1. Zr4AuGaN2 [P-6m2]: OFR2 density of states within about 0.2 eV of the Fermi level 0.467 states/eV per atom
2. AgGaLaSc(110) surface [F-43m], film thickness 12.6 Å: DFT-PBEsol density of states within about 0.2 eV of the Fermi level 0.949 states/eV per atom
3. Co2Si2W(100) surface [I4/mmm], film thickness 7.0 Å: DFT-r2SCAN density of states within about 0.2 eV of the Fermi level 0.729 states/eV per atom
4. Ag2Cu3 [I4/mmm]: DFT (LDA) density of states within about 0.2 eV of the Fermi level 0.296 states/eV per atom
5. Ag5In2Sn2(010) surface [P-1], film thickness 10.1 Å: DFT-PBEsol (remark: doubtful) density of states within about 0.2 eV of the Fermi level 0.273 states/eV per atom
6. platinum dinitride, (001) film, about 12 Å thick, with phosphorus in place of the outermost nitrogen: TM density of states within about 0.2 eV of the Fermi level 0.346 states/eV per atom
7. AuBaSn(11-20) surface [P-6m2], film thickness 12.2 Å: SG4 density of states within about 0.2 eV of the Fermi level 0.611 states/eV per atom
8. Co6FeGa3(010) surface [P2_1/m], film thickness 6.0 Å: DFT-PBEsol density of states within about 0.2 eV of the Fermi level 0.980 states/eV per atom, spin polarisation near the Fermi level -50.48 %, largest spin moment on one atom 2.854 μB
9. AgGa2Rh2(100) surface [P4/mbm], film thickness 3.5 Å: r²SCAN+D3(BJ)-ATM density of states within about 0.2 eV of the Fermi level 0.423 states/eV per atom
10. AlHf2MgNi4(10-10) surface [P-3m1], film thickness 7.1 Å: DFT-r2SCAN density of states within about 0.2 eV of the Fermi level 0.558 states/eV per atom
11. RhV(101) surface [P4/mmm], film thickness 10.8 Å: MS-B86bl (remark: doubtful: the cells may differ in a second way, such as a distortion that only some of them made, so their differences needn't come from the stated change) density of states within about 0.2 eV of the Fermi level 0.848 states/eV per atom
12. Co5Pt4, (110) film, thickness ≈ 11 Å, indexed as {100} in the underlying cubic cell: DFT-PBEsol density of states within about 0.2 eV of the Fermi level 1.161 states/eV per atom, spin polarisation near the Fermi level -59.77 %, largest spin moment on one atom 1.942 μB
13. InSSc2(11-20) surface [R-3m], film thickness 5.3 Å: r²SCAN+D3(BJ) density of states within about 0.2 eV of the Fermi level 0.743 states/eV per atom
14. AlIrMo(001) surface [Imma], film thickness 11.2 Å: DFT-PBEsol density of states within about 0.2 eV of the Fermi level 0.549 states/eV per atom
15. LaP2PdRh(100) surface [P4/nmm], film thickness 8.4 Å: DFT (LDA) density of states within about 0.2 eV of the Fermi level 0.603 states/eV per atom
16. AsP [P2/m]: rVV10 density of states within about 0.2 eV of the Fermi level 0.161 states/eV per atom